When the (100) surface of ThNiSi (I41md) (8.1 Å film) is calculated with r2SCAN+rVV10, the density of states within about 0.2 eV of the Fermi level is 0.759 states/eV per atom.
When a (100) film of PdZrSb2 (about 8 Å thick (on the ordered crystal's own axes), with Sn for the outermost Sb) is calculated with PBEsol, the density of states within about 0.2 eV of the Fermi level is 0.698 states/eV per atom.